Relaxed structures from a DFT study of the gas-phase ligand exchange WO2Cl2 + SiH(CH3)3 → WH(O)2Cl + SiCl(CH3)3

They can include metastable forms and fragments. Learned potentials proposed many of the starting structures.

The products' complex (3 C, 2 Cl, 10 H, 2 O, 1 Si and 1 W atoms, singlet), relaxed in ωB97X-D3(BJ):
19
pbc="F F F"
W 2.565 0.213 1.758
Cl 1.932 1.094 3.773
Cl -0.231 -0.224 1.725
O 4.239 0.027 1.901
O 2.314 1.168 0.379
C 0.362 -1.105 -1.318
H 0.469 -2.119 -0.903
H 1.355 -0.636 -1.364
H -0.026 -1.195 -2.346
Si -0.823 -0.089 -0.32
H 2.268 -1.399 1.251
C -2.534 -0.812 -0.315
H -2.959 -0.77 -1.331
H -2.521 -1.864 0.008
H -3.2 -0.251 0.358
C -0.804 1.712 -0.742
H -1.488 2.278 -0.091
H -1.13 1.85 -1.787
H 0.21 2.122 -0.635
